First-principles data

Cs<sub>2</sub>MgI<sub>4</sub> (I4/mmm, #139) by HSE -> computed band gap 3.50 eV
AlGaPSb (Pmc21) by r²SCAN -> mean atomic volume 24.5 Å³ per atom